Computed values

LiCa₇Zr₈(BO₃)₁₆ (space group P1, No. 1) / PBE0 / volume: 11 Å³/atom